At the r2SCAN on HSE06 geometries level, a vanadium-for-silicon substitution in 4H-silicon carbide (No. 186) (4H polytype, charge -1, spin 1, on the quasi-cubic site of Si, about C3v symmetry, nucleus: Si with 4 C at 1.88 to 1.90 Å, 4.39 Å from the atom with the most spin, mean of 3 alike) (remark: the isotropic part lacks core polarization) shows an isotropic ²⁹Si hyperfine coupling a of -1.09 MHz and an axial ²⁹Si hyperfine coupling b (A∥ = a + 2b) of -0.17 MHz.